Simulation summary

We ran HSE06-D3//r²SCAN+rVV10 on BuOH adsorbed on α-cristobalite SiO2(101) with 2.4 OSiMe3 and 2.4 OH per nm² (coverage 0.61 per nm², intact) (remark: not checked against measurements; one of several forms of this termination) and found that its adsorbate binding energy E$_{b}$ (more negative = stronger binding) is -0.85 eV.